First-principles data

Task: estimate the HSE06 result for In12C2P3N (P1, #1) ((001) biaxial strain, ε∥ = +2.4%, ε⊥ = 0).
Answer: DOS within ~0.4 eV of EF 0.225 states/eV per atom, energy relative to the unstrained structure 9.323 meV/atom and mean in-plane normal stress in the tension-positive convention 2.791 GPa

Task: estimate the PBEsol result for Al5Cu6Ta (Cmmm, #65) (biaxial ε∥ = +1.6%, (001) plane).
Answer: DOS within ~0.4 eV of EF 0.403 states/eV per atom, energy relative to the unstrained structure 1.592 meV/atom and mean in-plane normal stress in the tension-positive convention 0.868 GPa